Within GFN1-xTB (tight binding), AlB5N6 in Amm2, #38 (remark: doubtful: it relaxed to a cell whose proportions differ from the given one's by over 8%) is found to have a volume per atom of 11.0 Å³ per atom.

Ba3SrSn4O12 in Pmm2, #25 (+2.4% uniaxial strain along [100], other dimensions held) was studied in PBEsol, where its energy relative to the unstrained structure equals 6.271 meV/atom and its stress along the uniaxial loading direction (positive for tension) equals 6.164 GPa.